{"compound": "Ti2ZrNbGe2Si6", "space_group": "C222, no. 21", "method": "PET-MAD-S 1.6 (machine-learned potential)", "shear modulus (Hill average) [GPa]": 97.94, "Young's modulus (Hill average) [GPa]": 233.5, "highest zone-centre vibration of the computed cell [cm⁻¹]": 372.0, "energy of mixing from TiNbGeSi3 and TiZrGeSi3 in the C222 structure [meV/atom]": -2.839}
{"compound": "ZrSe2", "space_group": "P-3m1, no. 164", "system": "In_Zr center, under +1% of biaxial strain in the (0001) plane, 11.1% In", "method": "PBE+D3(BJ)", "calculated gap between filled and empty levels [eV]": 0.000}
{"compound": "La2Si3O9", "space_group": "P63/m", "system": "B substituting for Si, 1 in 6", "method": "LDA", "net spin moment of the cell [μB]": 0.999, "largest spin moment on one atom [μB]": 0.299}
{"compound": "ordered Sn0.375Si0.125Ge0.5", "space_group": "P-43m, no. 215", "system": "B_Sn center, 1 in 12", "method": "r²SCAN", "lattice constant a [Å]": 5.889, "mean distance from the doped site to its 4 nearest neighbours [Å]": 2.156, "change in volume per atom [%]": -4.415}